{"formula": "zirconium tungsten molybdenum silicide (ZrWMo2Si4)", "sg": "Pmm2", "case": "Ag_W center, 1 in every 4 substituted", "xc": "DFT (PBE)", "substitution energy [eV]": 0.91}
{"formula": "intermetallic LiMg2Pt (110)", "sg": "Fm-3m", "case": "thickness t = 11.3 Å", "xc": "SevenNet-l3i5 (machine-learned potential)", "surface formation energy [J/m²]": 0.64}
{"formula": "CuAu-ordered In0.5Ga0.5P", "sg": "P-4m2", "case": "P_In^{×} center, 32-atom supercell, referenced to the pure elements", "xc": "DFT (PBEsol)", "energy of formation [eV]": 2.19}
{"formula": "cobalt nickel boride (CoNiB2)", "sg": "P2_1/m", "xc": "DFT (PBEsol)", "shortest interatomic distance [Å]": 1.810}
{"formula": "NbSe2Br2", "sg": "C2/m", "xc": "PBE+D3(BJ)", "remark": "doubtful", "static dielectric constant κ": 8.4}
{"formula": "Cs2Ag4Cl4IBr", "sg": "Pm", "xc": "DFT (PBEsol)", "remark": "doubtful", "direction-averaged hole mass mh (harmonic mean) [m_0]": 1.987}
{"formula": "lithium tantalum niobium oxide (Li2TaNbO6)", "sg": "R3", "case": "V_O^{×} center (site 2 of 2), supercell size: 40 atoms", "xc": "DFT (PBEsol)", "average outward relaxation of the first-neighbor shell around the defect [Å]": 0.053, "largest displacement of a host atom [Å]": 0.129}
{"formula": "Si3CGe2", "sg": "P3m1", "case": "V_Si^{×} center (next to 1 C), 24-atom supercell, referenced to the pure elements", "xc": "DFT (PBEsol)", "remark": "doubtful", "energy of formation [eV]": 1.61}
{"formula": "IrCuAl4", "sg": "I422", "case": "(100) surface, 6.1 Å film", "xc": "vdW-DF-cx", "remark": "doubtful: it includes the strain energy of another functional's geometry", "surface formation energy [J/m²]": 1.89}
{"formula": "Ta2NbGe6", "sg": "C222", "case": "(001) surface, 20.3 Å film", "xc": "optB88-vdW", "vacuum work function [eV]": 4.37}
{"formula": "BAl2As2Sb", "sg": "Imm2", "xc": "TPSS", "calculated Eg^dir [eV]": 1.449}
{"formula": "intermetallic Au3Bi (100)", "sg": "Pmmn", "case": "thickness t = 7.0 Å", "xc": "MS2", "remark": "doubtful: it includes the strain energy of another functional's geometry", "surface formation energy [J/m²]": 0.93}
{"formula": "silver", "xc": "WC", "remark": "doubtful: the k-mesh, or the interpolation on it, may be too coarse", "density of electronic states g(E) within roughly 0.4 eV on either side of the Fermi level [states/eV per atom]": 0.318}
{"formula": "sodium platinum carbide (Na2PtC2)", "sg": "P-3m1", "case": "(11-20)-oriented surface, thickness t = 9.1 Å", "xc": "HSE06@PBE", "calculated band gap [eV]": 0.85}
{"formula": "intermetallic Fe2Co3Cu3", "sg": "P4mm", "case": "V_Fe^{×} center (next to 4 Co and 8 Cu), 32-atom supercell, referenced to the pure elements", "xc": "DFT (PBEsol)", "energy of formation [eV]": 1.54}
{"formula": "Ga3AsSb2", "sg": "P3m1", "case": "neutral Ga vacancy (next to 4 Sb), 24-atom cell", "xc": "DFT (LDA)", "remark": "doubtful", "density of electronic states g(E) within roughly 0.4 eV on either side of the Fermi level [states/eV per atom]": 0.298}
{"formula": "tin silicide (SnSi2)", "sg": "Imma", "case": "(100)-oriented surface, 8.1 Å film with H-terminated surfaces", "xc": "DFT (PBEsol)", "conduction band minimum below the vacuum level [eV]": 3.83}
{"formula": "Cu3Au-type Pt3Cd", "case": "V_Pt^{×} center, supercell size: 32 atoms", "xc": "DFT (r2SCAN)", "density of electronic states g(E) within roughly 0.4 eV on either side of the Fermi level [states/eV per atom]": 0.782}
{"formula": "Zr3CN2 (10-10)", "sg": "P-3m1", "case": "thickness t = 11.3 Å", "xc": "DFT (PBEsol)", "surface formation energy [J/m²]": 2.95}
{"formula": "rock-salt NaBr", "sg": "Fm-3m", "case": "(110) surface, 4.3 Å film", "xc": "hybrid DFT (HSE06)", "calculated Eg^dir [eV]": 5.049, "experimental value": "bulk NaBr (NaCl structure, Fm-3m): band gap = 7.5 eV (approximate value)"}
{"formula": "pyrite-type CdS2", "sg": "Pa-3", "case": "(001) surface, 12.6 Å film", "xc": "DFT (PBEsol)", "remark": "doubtful: the k-points may have missed a band edge, or a crossing of bands", "conduction band minimum below the vacuum level [eV]": 3.80}
{"formula": "BeZn2S3", "sg": "P3m1", "case": "(11-20) surface, 7.3 Å film", "xc": "rSCAN", "calculated Eg^dir [eV]": 3.523}
{"formula": "L10 FeNi (110)", "case": "thickness t = 8.7 Å", "xc": "DFT (r2SCAN)", "vacuum work function [eV]": 4.62}
{"formula": "Ti2SnO6", "sg": "C222", "xc": "hybrid DFT (HSE06)", "remark": "doubtful: it includes the strain energy of another functional's geometry", "TiO2–SnO2 mixing energy (P6222 endmembers as reference) [meV per atom]": -15.63}